DFT results

wurtzite AlN (P63mc), Ca on Al's site next to Zr on Al's site, charge +1, spin 1/2, about C1 symmetry, nucleus: Al with 4 N at 1.85 to 1.90 Å, 1.9 Å from the atom with the most spin, the lower in isotropic coupling's size of 2 such by hybrid DFT (HSE06) (remark: the isotropic part lacks core polarization) → isotropic ²⁷Al hyperfine coupling a -27.2 MHz, axial ²⁷Al hyperfine coupling b (A∥ = a + 2b) 0.78 MHz
α-alumina, $\mathrm{La_{Al}}$-$\mathrm{F_{O}}$ complex, charge 0, spin 1/2, about C1 symmetry, nucleus: Al with 5 O at 1.81 to 2.03 Å, with the most spin by PBEsol on HSE06 geometries (remark: this charge is never the stable one; the isotropic part lacks core polarization) → isotropic ²⁷Al hyperfine coupling a 661 MHz, axial ²⁷Al hyperfine coupling b (A∥ = a + 2b) 27.1 MHz